Computed values

Within rev-vdW-DF2 on r²SCAN+rVV10 geometries, one Au atom on free-standing monolayer 1H-WSe2 with two neighbouring empty Se columns (remark: not checked against measurements; leaving the opening costs more) is found to have a barrier to pass through the sheet from where it lands of 1.29 eV. one Ru atom on free-standing monolayer 1H-MoSe2 with two neighbouring empty Se columns was studied in r²SCAN+rVV10 (remark: not checked against measurements; a trap on the path costs more to leave; leaving the opening costs more), where its barrier to pass through the sheet from where it lands equals 0.82 eV. Within r²SCAN+rVV10, Cr adatom on free-standing 1L 1H-MoS2 with one V_Mo point defect (remark: not checked against measurements; the atom falls into the opening, which then holds it; leaving the opening costs more) is found to have a barrier to pass through the sheet from where it lands of 0.00 eV. Sb single atom + V_S(top) in free-standing 1H-WS2 monolayer was studied in HSE06+rVV10 on r²SCAN+rVV10 geometries (remark: not checked against measurements), where its barrier to pass through the sheet from where it lands (from above) equals 7.93 eV and its barrier to pass through the sheet from where it lands (from below) equals 4.78 eV. one Pt atom on free-standing pristine monolayer 1H-MoS2, at 2% biaxial tension was studied in RPBE on r²SCAN+rVV10 geometries (remark: not checked against measurements), where its barrier to pass through the sheet from where it lands equals 3.65 eV. Within HSE06+rVV10 on r²SCAN+rVV10 geometries, one Pt atom on defect-free freestanding single-layer 1T-HfS2 (remark: not checked against measurements; may not be converged) is found to have a barrier to pass through the sheet from where it lands of 2.51 eV. Within HSE06+rVV10 on r²SCAN+rVV10 geometries, one Ta atom on free-standing pristine monolayer GaSe (remark: not checked against measurements; a trap on the path costs more to leave; the highest hop lies on one face, not in the crossing) is found to have a barrier to pass through the sheet from where it lands of 0.06 eV. Within rev-vdW-DF2 on r²SCAN+rVV10 geometries, one Ca atom on defect-free freestanding single-layer 1T-PtSe2 (remark: not checked against measurements; may not be converged) is found to have a barrier to pass through the sheet from where it lands of 2.00 eV. Within HSE06-D3(BJ) on r²SCAN+rVV10 geometries, atomic chlorine (one atom) on a pristine freestanding monolayer h-BN nanosheet (remark: r2SCAN+rVV10 missed the one such barrier measured; bonds of the sheet break open; the atom probably desorbs more easily than it passes; partly strain, at r2SCAN+rVV10's lattice constant) is found to have a barrier to pass through the sheet from where it lands of 9.69 eV. Within HSE06+rVV10 on r²SCAN+rVV10 geometries, Ca single atom on free-standing graphene with a V_C defect whose 3 nearest-neighbour atoms are substituted by N (remark: not checked against measurements) is found to have a barrier to pass through the sheet from where it lands of 5.71 eV. one cadmium atom on free-standing graphene with a six-atom hole (one ring) whose 6 rim atoms are replaced by oxygen was studied in rev-vdW-DF2 on r²SCAN+rVV10 geometries (remark: not checked against measurements), where its barrier to pass through the sheet from where it lands equals 0.75 eV. a single Pd atom adsorbed on a free-standing 1H-MoS2 monolayer containing one substitutional Nb at one Mo site was studied in r²SCAN+rVV10 (remark: not checked against measurements), where its barrier to pass through the sheet from where it lands equals 5.13 eV. one rhodium atom on free-standing monolayer 1H-TaS2 with oxygen in place of one sulfur of the upper face was studied in r²SCAN+rVV10 on rev-vdW-DF2 geometries (remark: not checked against measurements; a trap on the path costs more to leave; noisy, as this method makes the sheet falsely magnetic), where its barrier to pass through the sheet from where it lands (from above) equals 2.15 eV and its barrier to pass through the sheet from where it lands (from below) equals 2.73 eV. one Ti atom on defect-free freestanding single-layer 1T-PtS2 was studied in HSE06+rVV10 on r²SCAN+rVV10 geometries (remark: not checked against measurements; may not be converged; a trap on the path costs more to leave), where its barrier to pass through the sheet from where it lands equals 0.61 eV. Within rev-vdW-DF2 on r²SCAN+rVV10 geometries, isolated W atom on defective free-standing ML 1T-HfS2 (one V_S, upper S sublayer) (remark: not checked against measurements; assumes that the spin changes freely) is found to have a barrier to pass through the sheet from where it lands (from above) of 1.88 eV and a barrier to pass through the sheet from where it lands (from below) of 2.12 eV. Within rev-vdW-DF2 on r²SCAN+rVV10 geometries, Al adatom on free-standing graphene with a 21.8° tilt grain boundary of pentagon-heptagon pairs (remark: not checked against measurements) is found to have a barrier to pass through the sheet from where it lands of 5.38 eV.